Simulation summary

With DFT-HSE06, we obtain for monoclinic Sr₂Cu₂HfS₅ (space group C2/m, #12) a calculated smallest valence-to-conduction band separation at the same k-point of 1.33 eV, a calculated electronic band gap Eg with SOC included of 1.06 eV and a calculated direct gap Eg,dir with spin-orbit coupling included of 1.33 eV.

With DFT-r2SCAN, we obtain for Cm(HF)(BF4)2F (space group P21/m) a calculated smallest valence-to-conduction band separation at the same k-point of 5.03 eV.

Calculations on Mg2TeO5 (space group C2/c) with DFT-HSE06 yield a calculated smallest valence-to-conduction band separation at the same k-point of 4.56 eV, a calculated electronic band gap Eg with SOC included of 4.41 eV and a calculated direct gap Eg,dir with spin-orbit coupling included of 4.57 eV.

Calculations on Cd2SbP2I (space group C2/c) with DFT-HSE06 yield a calculated smallest valence-to-conduction band separation at the same k-point of 2.31 eV, a calculated electronic band gap Eg with SOC included of 1.98 eV and a calculated direct gap Eg,dir with spin-orbit coupling included of 2.30 eV.

Calculations on hexagonal LaNdCl₆ (space group P6̄, #174) with DFT-HSE06 (remark: 4f levels left out) yield a calculated smallest valence-to-conduction band separation at the same k-point of 5.70 eV.

Calculations on orthorhombic K₂NaAgSe₂ (space group Ibam, #72) with DFT-HSE06 yield a calculated smallest valence-to-conduction band separation at the same k-point of 2.18 eV and a calculated electronic band gap Eg with SOC included of 2.13 eV.

Calculations on trigonal SrCdCoF₆ (space group P3̄1c, #163) with r2SCAN+U yield a calculated smallest valence-to-conduction band separation at the same k-point of 3.52 eV.

Calculations on tetragonal MgGa₂GeN₄ (space group I4̄2m, #121) with DFT-HSE06 yield a calculated smallest valence-to-conduction band separation at the same k-point of 3.43 eV and a calculated electronic band gap Eg with SOC included of 3.43 eV.

With DFT-HSE06, we obtain for tetragonal RbTlSnBr₄ (space group I4mm, #107) a calculated smallest valence-to-conduction band separation at the same k-point of 1.50 eV, a calculated electronic band gap Eg with SOC included of 1.30 eV and a calculated direct gap Eg,dir with spin-orbit coupling included of 1.30 eV.

Calculations on LuAl3C3 (space group P63/mmc) with DFT-HSE06 yield a calculated smallest valence-to-conduction band separation at the same k-point of 2.01 eV and a calculated electronic band gap Eg with SOC included of 0.70 eV.

With DFT-HSE06, we obtain for NaLiNi2F6 (space group R3) a calculated smallest valence-to-conduction band separation at the same k-point of 6.31 eV.

Calculations on monoclinic Mg₃(PO₄)₂·8H₂O (space group C2/c, #15) with DFT-HSE06 yield a calculated smallest valence-to-conduction band separation at the same k-point of 6.98 eV and a calculated electronic band gap Eg with SOC included of 6.98 eV.

With DFT-HSE06, we obtain for monoclinic Tl₃Bi₂PuSe₆ (space group C2/m, #12) a calculated smallest valence-to-conduction band separation at the same k-point of 1.64 eV.

With DFT-HSE06, we obtain for C5H14AsF3O2P2 (space group P-1) a calculated smallest valence-to-conduction band separation at the same k-point of 6.66 eV and a calculated electronic band gap Eg with SOC included of 6.62 eV.

Calculations on triclinic BaBi₂F₁₂ (space group P1̄, #2) with GW (G0W0 from r2SCAN) yield a calculated smallest valence-to-conduction band separation at the same k-point of 6.53 eV, a renormalisation factor Z at the valence-band maximum of 0.74, a spectral weight of the quasiparticle peak at the CBM of 0.82, a calculated electronic band gap Eg with SOC included of 6.56 eV and a calculated direct gap Eg,dir with spin-orbit coupling included of 6.56 eV.

With DFT-HSE06, we obtain for rhombohedral Fr₃Ag₃Bi₂ (space group R3̄m, #166) a calculated smallest valence-to-conduction band separation at the same k-point of 1.78 eV, a calculated electronic band gap Eg with SOC included of 1.17 eV and a calculated direct gap Eg,dir with spin-orbit coupling included of 1.49 eV.

Calculations on tetragonal Na₂[B(OH)₄]Cl (space group P4/nmm, #129) with DFT-HSE06 yield a calculated smallest valence-to-conduction band separation at the same k-point of 6.70 eV and a calculated electronic band gap Eg with SOC included of 6.70 eV.

With DFT-HSE06, we obtain for Sr2BiFeO6 (space group I4/m) a calculated smallest valence-to-conduction band separation at the same k-point of 1.83 eV and a calculated electronic band gap Eg with SOC included of 1.84 eV.

With DFT-HSE06, we obtain for KNaPb2F6 (space group P21/c) a calculated smallest valence-to-conduction band separation at the same k-point of 4.95 eV, a calculated electronic band gap Eg with SOC included of 4.68 eV and a calculated direct gap Eg,dir with spin-orbit coupling included of 4.68 eV.

Calculations on monoclinic Nb₃S₄ (space group C2/m, #12) with DFT-HSE06 yield a calculated smallest valence-to-conduction band separation at the same k-point of 0.14 eV.

With DFT-r2SCAN, we obtain for MgGa2O4 (space group P4122) a calculated smallest valence-to-conduction band separation at the same k-point of 3.82 eV.

With DFT-HSE06, we obtain for monoclinic GdAlCl₆ (space group C2, #5) a calculated smallest valence-to-conduction band separation at the same k-point of 5.66 eV.

With GW (G0W0 from r2SCAN), we obtain for monoclinic PdGeS₃ (space group C2/m, #12) a calculated smallest valence-to-conduction band separation at the same k-point of 2.56 eV, a renormalisation factor Z at the valence-band maximum of 0.74, a spectral weight of the quasiparticle peak at the CBM of 0.76, a calculated electronic band gap Eg with SOC included of 2.25 eV and a calculated direct gap Eg,dir with spin-orbit coupling included of 2.56 eV.

Calculations on triclinic Co(C₂H₈N₂)(C₂O₄) (space group P1̄, #2) with DFT-HSE06 yield a calculated smallest valence-to-conduction band separation at the same k-point of 3.96 eV.

Calculations on orthorhombic CaYCuTe₃ (space group Cmcm, #63) with r2SCAN+rVV10 yield a calculated smallest valence-to-conduction band separation at the same k-point of 1.05 eV and a calculated electronic band gap Eg with SOC included of 0.58 eV.

With DFT-HSE06, we obtain for Ag3PaF8 (space group I4/mmm) a calculated smallest valence-to-conduction band separation at the same k-point of 4.10 eV, a calculated electronic band gap Eg with SOC included of 3.81 eV and a calculated direct gap Eg,dir with spin-orbit coupling included of 3.85 eV.

With DFT-HSE06, we obtain for monoclinic Bi₂ZnSe₄ (space group C2/m, #12) a calculated smallest valence-to-conduction band separation at the same k-point of 1.57 eV, a calculated electronic band gap Eg with SOC included of 1.06 eV and a calculated direct gap Eg,dir with spin-orbit coupling included of 1.13 eV.

With DFT-HSE06, we obtain for monoclinic C₁₄H₁₄Br₂N₄Pb (space group P2/c, #13) a calculated smallest valence-to-conduction band separation at the same k-point of 2.96 eV, a calculated electronic band gap Eg with SOC included of 2.88 eV and a calculated direct gap Eg,dir with spin-orbit coupling included of 2.91 eV.

With DFT-r2SCAN, we obtain for orthorhombic Ba₂NpN₃ (space group Cmme, #67) a calculated smallest valence-to-conduction band separation at the same k-point of 0.47 eV and a calculated electronic band gap Eg with SOC included of 0.34 eV.

With DFT-HSE06, we obtain for monoclinic Pb₂VO(SeO₃)₃ (space group P2₁/c, #14) a calculated smallest valence-to-conduction band separation at the same k-point of 3.59 eV and a calculated electronic band gap Eg with SOC included of 3.54 eV.

Calculations on Pb2YbSbO6 (space group C2/m) with DFT-HSE06 yield a calculated smallest valence-to-conduction band separation at the same k-point of 3.54 eV.

Calculations on monoclinic RbNaTe₅ (space group Cm, #8) with r2SCAN+rVV10 yield a calculated smallest valence-to-conduction band separation at the same k-point of 0.36 eV and a calculated electronic band gap Eg with SOC included of 0.14 eV.